Computed values

| crystal | space group | system | theory | remark | result |
|---|---|---|---|---|---|
| monoclinic hafnium oxide | - | hafnium-site tantalum neighboring oxygen-site nitrogen (TaHf–NO), charge +1, spin 1/2, on the O site with 3 Hf at a mean 2.08 Å, about C1 symmetry, nucleus: O with 3 Hf at 2.03 to 2.16 Å, 2.8 Å from the atom with the most spin | r2SCAN on HSE06 geometries | this charge is never the stable one | ¹⁷O NQCC 0.78 MHz; spin-up minus spin-down electron count in the atom's Voronoi cell 0.032 electrons |
| the aqueous cleavage of the Sn-O bond of Sn(OH)3-OSn(OH)3 (a cluster model of SnO2) by F⁻ | - | 2 further explicit waters, etchant at 1 mol/L, an alternative to the lowest path found, a path on which the metal first binds the new group | PBE0-D3(BJ)/SMD//B3LYP-D4 | this method missed its lab check; the metal has fewer neighbors than in many solids, so may react far more easily than its film; the metal may hold too few waters; ωB97M-V's barriers on metals are below measured ones; forms with a further bridge, which can be much lower, were left out | maximum Gibbs energy rise from the reactants or any minimum to a later transition state at 25 °C 40.9 kJ/mol |
| the reaction Co(Me-amd)2* → Co(Me-amd)* + Me-amd* on Co/Si-terminated CoSi(100) precovered with 14.1 Si per nm² | - | 1.56 nm² cell, Me-amd: N,N'-dimethylacetamidinate | harmonic transition-state theory on optB88-vdW//rev-vdW-DF2 | the same calculation in rev-vdW-DF2 missed its lab check on clean surfaces' barriers; the barrier may be far too high, as the path may not begin at the reactant's lowest pose; the surface itself rearranges; the saddle is mainly another motion than the bond's breaking; may be too fast, as any rise to the separated fragments isn't counted; DFT didn't follow the whole path | base-10 logarithm of the reactive sticking coefficient at 300 °C 0.0 |
| bare Ge(100), with buckled dimers (p(2×2)) | - | band of the Ge-Si stretch of Si bonded to three C and Ge (mixed with the motion of the slab's own bonds; one mode per cell) at the reacting site after the step SiMe3(NMe2) → SiMe3* + NMe2*, 1.3 nm² cell | rev-vdW-DF2 | the product may have lower forms | vibrational frequency in the harmonic approximation 331 cm^-1 |
| aqueous conversion of [Mn(SO4)(H2O)5]⁺ (octahedral, quintet, ligand bound by 1 sulfuryl O) to [Mn(HSO4)(OH)(H2O)4]⁺ (octahedral, quintet, ligand bound by 1 sulfuryl O, protonated at sulfuryl O) | - | balanced by liquid water; ligand, in any protonation state: sulfate | ωB97M-V/SMD//B3LYP-D4 with 12 explicit outer waters and a learned potential's vibrations | not checked against measurements; unsure by about 10 kJ/mol | ΔG° at 25 °C 44.0 kJ/mol |
| indium phosphide | - | indium-on-phosphorus antisite (InP), charge -1, spin 1/2, about Cs symmetry, nucleus: In with 4 In at 2.63 to 2.79 Å, part of the defect and with the most spin | PBEsol on HSE06 geometries | - | spin-up minus spin-down electron count in the atom's Voronoi cell 0.240 electrons |
| aluminum nitride | - | vacancy on the aluminum sublattice neighboring nitrogen-site carbon (VAl–CN), net spin 0 μB at charge -2 and 1 μB at charge -3, in a metastable form at charge -2 | HISS | the pair isn't bound at some charges; such barriers missed their lab check, and real ones can be far lower | classical electron capture barrier at charge -2 from the configuration coordinate diagram 1.96 eV; Marcus activation energy for electron capture by the defect in charge state -2 1.87 eV |
| tetragonal SrTiO3 | I4/mcm | Rh on Ti's site, charge 0, spin 1/2, about C1 symmetry, nucleus: Rh with 6 O at 1.93 to 2.01 Å, part of the defect and with the most spin | hybrid DFT (HSE06) | transition-metal guests' couplings missed their lab check; some of the distortion may be the host's own; the orbital term is left out, and may be large | ¹⁰³Rh principal hyperfine coupling of smallest magnitude 17.7 MHz; second-largest-magnitude principal value of the ¹⁰³Rh hyperfine tensor 17.9 MHz; largest-magnitude principal value of the ¹⁰³Rh hyperfine tensor 88.9 MHz; A_iso,cp(¹⁰³Rh) 14.0 MHz |
| a shorted capacitor of polar (Pca21) ZrO2 (001) between W(110) electrodes | - | 8 cation planes thick, bcc W strained to fit the film, abrupt single-domain model, polarization counted from cubic fluorite, with 1 O removed for each outermost cation at its top interface, polarized away from the top interface | r2SCAN+rVV10 | not checked against measurements | internal electric field along the film normal (positive along the polarization) 3.6 MV/cm |
| clean (2×2)-reconstructed InN(0001) with indium adatoms | - | reaction Zn(C2H5)2(g) → ZnC2H5* + C2H5* (dissociative adsorption; ZnC2H5 goes to the In rest atom and C2H5 to the In adatom) at an adatom and the nearest rest atom (bare In and bare In), 1.30 nm² cell | RPBE//r2SCAN+rVV10 | not checked against measurements; an electron probably moves on adsorption; its electronic state is in doubt; the surface has already gained unpaired spins | E_ads of the unreacted molecule (negative = bound) 0.19 eV |
| CoCp(CO)2 adsorbed on bare bixbyite In2O3(111) | - | coverage 0.56 per nm², intact | HSE06-D3//r2SCAN+rVV10 | not checked against measurements | ΔE_ads (negative means binding) -1.23 eV |
| Be interstitial in a-Ti₃₈B₂₅N₃₇ | - | relaxed from the largest voids, mean over sites | DFT (r2SCAN) | not checked against measurements; a learned potential made the glass | solution energy with bulk beryllium as the reference state -0.26 eV |
| cobalt | P6₃/mmc | randomly distributed O interstitials, 3.1 per 100 lattice sites, begun with parallel moments, atoms at rest, averaged over directions | PBEsol + Kubo-Greenwood | not checked against measurements; functionals differ widely on it | spin-up residual resistivity (spin parallel to the initial moments) 95 uOhm cm; residual resistivity ρ_↓ of the spin channel antiparallel to the initial magnetic moments 62 uOhm cm |
| Al₅Mo | R3̄c | vacancy on the aluminum sublattice neighboring an interstitial oxygen atom (V_Al–Oᵢ), vacancy on the 12c Al site, in a hole beside the vacant site | RPBE + defect scattering theory | not checked against measurements | orientationally averaged specific residual resistivity (dilute limit) 28.5 μΩ cm per at.% |
| 2H-MoSe₂ (P63/mmc) with a substitutional Fe_Mo density of 6.7×10²⁰ cm⁻³ (4.17% of the Mo sublattice) | - | bulk layered crystal, periodic array of neutral dopants, at the undoped r2SCAN+rVV10 lattice, site symmetry mm2, no spin-orbit coupling | r2SCAN on r2SCAN+rVV10 geometries | not checked against measurements; another form is close in energy, and other methods may prefer it | theoretical average energy above Ev of the dopant-induced gap band in the minority-spin channel 0.79 eV; theoretical minimum energy E_min of the impurity-derived minority-spin gap states (vs. VBM) 0.63 eV; theoretical minority-spin in-gap impurity band maximum above the valence band edge 0.87 eV; in-gap impurity band (IB) occupancy for minority spin 0.0 %; Fe contribution to the minority-spin impurity band in the band gap 42 %; degree of localisation of the minority-spin in-gap impurity band on the atoms neighbouring Fe 6 % |
| hydrogen-covered germanium (001) 2×1 surface | - | reaction Cl(g) + H* → HCl(g) (abstraction by a radical) at a surface Ge atom, 2.56 nm² cell | r2SCAN+rVV10 | not checked against measurements; an electron probably moves on adsorption; other bonds change too; the surface has already gained unpaired spins | E_ads of the unreacted molecule (negative = bound) -1.83 eV |
| gaseous WI3 | - | name: tungsten triiodide | binary-encounter-Bethe (BEB) theory on G0W0 levels//ωB97X-D3(BJ) | not checked against measurements | maximum total electron-impact ionization cross section 22.5 Å²; electron kinetic energy at the ionisation cross-section peak (E_peak) 54 eV |
| Al(111)/wz-Al₀.₈₆B₀.₁₄N(0001)/Al(111) heterostructure under short-circuit conditions | - | 8 cation planes thick, ordered alloy with zigzag chains of the rarer cation, fcc Al strained to fit the film, abrupt single-domain model | r2SCAN+rVV10 | not checked against measurements; the electrode is strained by up to 5.2%; an electrode reconstructed | internal electric field along the film normal (positive along the polarization) 0.2 MV/cm |
| monoclinic gallium oxide | - | gallium-site indium neighboring gallium-site calcium (InGa–CaGa), charge 0, spin 1/2, on the Ga site with 6 O at a mean 2.00 Å and the Ga site with 6 O at a mean 2.00 Å, about C1 symmetry, nucleus: Ga with 6 O at 1.94 to 2.08 Å, 4.39 Å from the atom with the most spin | hybrid DFT (HSE06) | - | CQ(⁶⁹Ga) 11.7 MHz; EFG asymmetry parameter η 0.32; spin-up minus spin-down electron count in the atom's Voronoi cell 0.000 electrons; d contribution to the site's PAW-sphere spin magnetisation 0.001 electrons |
| Cl at the (11-24)[1-100] symmetric tilt grain boundary in hcp Ru | - | substituting for Ru, 1.55 solute atoms per nm² | r2SCAN + Landauer transport | this method missed its lab check on pure metals' clean boundaries; may not be converged | additional specific resistance due to the solute 0.036 fΩ m²; resistance-area product 0.779 fΩ m²; mean electron reflectance 57.9 %; Landauer conductance divided by cross-sectional area 0.7429 ×10¹⁵ S/m² |
| In-Ga-Zn oxide (amorphous, 2:1:3 metal atomic ratio) | - | In atom (bonded to 5 O; 3.20 Å from the defect) at interstitial H (charge +1; as a hydroxyl; nearest metals In at 2.6 Å, Ga at 2.6 Å, In at 2.7 Å, In at 3.1 Å and In at 3.2 Å) | DFT (r2SCAN) | not checked against measurements; a learned potential made the glass; includes a lasting rearrangement of the glass; without the cell's charged background, about 0.2 eV higher per unit of positive charge; with the core hole its sign may differ | initial-state In 1s core-level binding energy shift relative to the In average in the defect-free film 0.14 eV; In 1s binding energy shift in the initial-state approximation, relative to the same atom without the defect 0.03 eV |
| aqueous Ge-Si scission with F⁻ as the etching species (Ge(OH)₂F-SiH₃ cluster for SiGe) | - | 3 further explicit waters, etchant at 1 mol/L, associative path | ωB97M-V/SMD//B3LYP-D4 | this method missed its lab check | relative Gibbs energy of TS1 (Ge-F formation, 25 °C, separated reactants taken as zero) 9.0 kJ/mol |
| magnesium substituted for titanium at the (113) twin boundary in C54-structured TiSi₂ | - | one solute atom per 0.72 nm², with a the shortest axis and c the longest | RPBE | not checked against measurements; the fracture surfaces are metastable | Δ(2γ_int) per solute atom in the Rice-Wang model, solute in the as-cleaved position (negative = embrittling) -0.77 eV |
| interstitial O in a non-crystalline In-Ga-Zn mixed oxide (In:Ga:Zn = 3:1:2 by moles of metal) | - | at a site where it rests at charge 0 as a peroxide ion, with O bonded to Zn at 1.93 Å, In at 2.44 Å, and O bonded to In at 2.27 Å, In at 2.31 Å, In at 2.32 Å | HSE06 (relaxed in HSE06) | a learned potential made the glass; not checked against measurements, and a related check on crystals missed; one site in one model; includes a lasting rearrangement of the glass; a lower form of another sort isn't counted | (0/-) level's depth below the conduction band minimum 0.64 eV; (-/2-) level's depth below the conduction band minimum 1.56 eV; (0/-) level relative to the valence band maximum 1.73 eV; (-/2-) level relative to the valence band maximum 0.80 eV |